r2SCAN meta-GGA predicts that CrPd2Pt5 in I4/mmm, #139 has a states at the Fermi level of 1.34 per eV per atom. r2SCAN meta-GGA gives Mn2Co3Zn3 in Pmmm, #47 a mean Bader charge (Mn) of 0.47 e, a mean Bader charge (Co) of -0.22 e and a mean Bader charge (Zn) of -0.10 e. r2SCAN meta-GGA predicts that LaGe5 in Immm, #71 has an interband ε2 (0.5 eV) of 53, an interband ε2 (0.75 eV) of 42, an interband ε2 (1 eV) of 38, an interband ε2 (1.25 eV) of 41, an interband ε2 (1.5 eV) of 39 and an interband ε2 (2 eV) of 31. r2SCAN meta-GGA gives CuP2O6 in C2/c a formation energy of -1.96 eV/atom.